Computed values

Compound	System	Functional	Remark	Ec(0.21 of Γ→Z) − E_CBM in the undoped host [eV]	Change on doping in the energy of the conduction valley at 0.21 of the way from Γ to Z relative to the band edge [eV]	Undoped-host energy of the conduction-band valley at R measured from the conduction band minimum [eV]	Change on doping in the energy of the conduction valley at R relative to the band edge [eV]
P-4m2 InAlP2 doped with 1.4×10²¹ cm⁻³ Be (12.5% of the Al sites)	ordered alloy, periodically repeated neutral dopants, lattice constants fixed at the undoped r2SCAN values, no SOC	r2SCAN	not checked against measurements	0.133	-0.023	0.264	-0.064